DFT results

Formula & System & Method & Remark & Bader charge of W (ground state) [e] & Bader charge of W (with the core hole, counting its charge) [e] & Range of the initial-state W 4f7/2 shifts over the like atoms (highest less lowest) [eV] \\
\hline
pristine tungsten (110) substrate & surface W atom (bonded to 10 W, and to Al of the adsorbate; level with the adsorbate-free surface's top heavy atom; one of 2 alike) beside reacted AlMe2(OiPr) (split into C4H10AlO (on W) and CH3 (on W)), coverage 0.88 per nm² & r2SCAN on r2SCAN+rVV10 geometries & other products may be lower & -0.37 & -1.01 & 0.08 \\